Calculated properties

In experiments on ScAlO3 (orthorhombic perovskite, Pnma), the bulk modulus is 232 GPa (298 K). MACE-MPA-0 (machine-learned potential) predicts that ScAlO3 in R3c has a compression modulus of 180 GPa.

DFT (PBEsol) predicts that Ti2Ru3AgAl2 in I-4m2 has a compression modulus of 202 GPa.

DFT (PBEsol) gives KTlLi3I5 in Cm a compression modulus of 15 GPa.

DFT (PBEsol) predicts that SrSbO2Cl in Cmcm has a compression modulus of 54 GPa.

DFT (PBEsol) predicts that Sr6Se3TeS2 in C2/m has a compression modulus of 45 GPa.

rVV10 gives BiSb3SeTe5 in Pm a compression modulus of 34 GPa.

DFT (PBEsol) predicts that MnZn12 in Im-3 has a compression modulus of 88 GPa.

DFT (PBEsol) gives Mo4Al in I4/m a compression modulus of 237 GPa.

HSE06 hybrid DFT predicts that GeHf2Te3 in P-3m1 has a compression modulus of 43 GPa.

PET-OMat-S (machine-learned potential) gives AgTaTe3 in Cmcm a compression modulus of 49 GPa.

DFT (PBEsol) gives CaBiS2Br in C2/m a compression modulus of 35 GPa.

DFT (PBEsol) predicts that Cs2Sr2PAs in P4mm has a compression modulus of 20 GPa.

DFT (PBEsol) gives ZnInAlTe4 in I-4 a compression modulus of 31 GPa.

DFT (PBEsol) gives Ag2SiTe3 in Imm2 a compression modulus of 50 GPa.

PET-OMat-S (machine-learned potential) predicts that ScInN2 in P4mm has a compression modulus of 177 GPa.

SevenNet-0 (machine-learned potential) predicts that Y2Rh in Fm-3m has a compression modulus of 77 GPa.

DFT (PBEsol) predicts that Cd5S2Te3 in I-4m2 has a compression modulus of 48 GPa.

DFT (PBEsol) gives V7Ge in Pm-3 a compression modulus of 198 GPa.

DFT (PBEsol) gives WPtNi in I4mm a compression modulus of 281 GPa.

DFT (PBEsol) gives CuHg2ScTe4 in Cm a compression modulus of 41 GPa.

DFT (PBEsol) predicts that KGaO2 in P6_3/mmc has a compression modulus of 119 GPa.

SevenNet-0+D3(BJ) (machine-learned potential) gives GaB3As3Sb in P3m1 a compression modulus of 107 GPa.

DFT (PBEsol) predicts that Pb3CdSnS5 in R3m has a compression modulus of 64 GPa.

DFT (PBEsol) gives Mg2AgInTe4 in I-42m a compression modulus of 40 GPa.

PET-OMat-S (machine-learned potential) gives Ca2GeO4 in Fddd a compression modulus of 90 GPa.

DFT (PBEsol) predicts that CaAg2GaGe in I4mm has a compression modulus of 74 GPa.

HSE06 hybrid DFT gives ScZrP2 in P4/mmm a compression modulus of 128 GPa.

r2SCAN meta-GGA predicts that In6P3Sb2As in C2/m has a compression modulus of 69 GPa.

HSE12 predicts that MnMoAl in P4/nmm has a compression modulus of 183 GPa.

r2SCAN meta-GGA predicts that HfWCu in P4/nmm has a compression modulus of 185 GPa.

DFT (PBEsol) predicts that Zn2Ge2P3Sb in C2 has a compression modulus of 73 GPa.

PET-OMAD-S (machine-learned potential) predicts that KLaSe2 in P-3m1 has a compression modulus of 29 GPa.